Calculated properties

## amorphous Al2O3 with 7.2×10¹⁴ OH/cm², tricarbonyl(cycloheptatriene)molybdenum adsorbed on a full inhibitor layer of aniline (bound by aniline + OH* → C6H6N* + H2O; 4.5 per nm²), A = 1.11 nm² per cell
HSE06-D3(BJ)//r2SCAN+rVV10 results
remark: not checked against measurements; one patch of a glass that a learned potential made; the slab has a lower form
energy change on adsorption of the intact molecule (negative if bound): -0.63 eV

## methylated amorphous SiO2 (a model of SiOCH), with 2.8 Si-CH3 and 1.4 OH per nm², 1,3-dimethylimidazol-2-ylidene adsorbed, 1.45 nm² cell
r2SCAN+rVV10 results
remark: not checked against measurements; one patch of a glass that a learned potential made; the slab may have a lower form
energy change on adsorption of the intact molecule (negative if bound): -1.26 eV

## amorphous Si3N4 film surface with NH2 and NH site densities of 4.3 and 4.3 nm⁻², respectively, (cyclopentadienyl)tris(dimethylamido)hafnium adsorbed on a full inhibitor layer of 1,2,4-triazole (bound by triazole + NH2* → C2H2N3* + NH3; 3.4 per nm²), less one molecule per cell,, A = 1.16 nm² per cell
r2SCAN+rVV10 results
remark: not checked against measurements; one patch of a glass that a learned potential made; the slab has a lower form
energy change on adsorption of the intact molecule (negative if bound): -1.15 eV

## clean W(110), tetrakis(tert-butoxo)hafnium adsorbed on a full inhibitor layer of butanal (bound by butanal → C4H7O* + ½ H2; 4.0 per nm²), A = 1.48 nm² per cell
r2SCAN+rVV10 results
remark: not checked against measurements
energy change on adsorption of the intact molecule (negative if bound): -0.79 eV